- ZrI₄ (space group C2/c, no. 15): rev-vdW-DF2 (remark: has imaginary modes) energy of a P-1 structure above this one 0.059 eV/atom, energy of a P2/c structure above this one 0.001 eV/atom